DFT results

According to LAK with a full core hole on r2SCAN geometries, the mean spectrum of 32 random O atoms in amorphous In-Ga oxide (In:Ga = 3:1) (defect-free, 1 eV broadening, energy scale calibrated to ZnO's measured peak) (remark: not checked against measurements; a learned potential made the glass) has an absolute height of the 1st of 2 peaks in the oxygen K-edge absorption spectrum of 0.95 Mb and an O K-edge XAS peak cross-section (peak 2 of 2) of 0.68 Mb.
At the r2SCAN with HSE06 band edges level, an Ir_Zr center in monoclinic O2Zr (remark: such peaks were too low in GaN) shows a vertical emission energy for radiative hole capture by the -1 state of 1.87 eV.
According to ωB97M-V/SMD//B3LYP-D4, the aqueous cleavage of the Sc-O bond of Sc(OH)F(H2O)-OSc(OH)2(H2O) (a cluster model of Sc2O3) by OH⁻ (3 further explicit waters, etchant at 1 mol/L, hydrolysis) (remark: this method missed its lab check; includes the metal's uptake of water; the metal may hold too few waters; forms with a further bridge, which can be much lower, were left out) has an Eel(reactant complex) − Eel(separated reactants) of -193.1 kJ mol⁻¹, a ΔE‡ for Sc–O cleavage relative to separated reactants of -151.5 kJ mol⁻¹ and an electronic energy of the product complex relative to the isolated reactants of -152.2 kJ mol⁻¹.
At the r2SCAN-D4//ωB97X-D3(BJ) level, the appearance of Cl⁺ from gaseous SnHCl3 under electron impact (co-products: SnHCl2 + 2 e⁻) (remark: not checked against measurements) shows a thermodynamic threshold (T = 0 K) of 16.69 eV.